Computed values

We ran r²SCAN on RaFeO3 in P4/mbm and found that its shear modulus of elasticity is 71.2 GPa and its E is 174 GPa.
When Co2VAl in Fm-3m is calculated with r²SCAN, the shear modulus of elasticity is 122 GPa and the E is 306 GPa.